Q: What does mBEEF give for Cr$_8$C$_5$P$_3$ (C2) (remark: doubtful: it includes the strain energy of another functional's geometry)?
A: The E$_{mix}$ (ref. CrP and CrC, both Cmcm) is 133.1 meV per atom.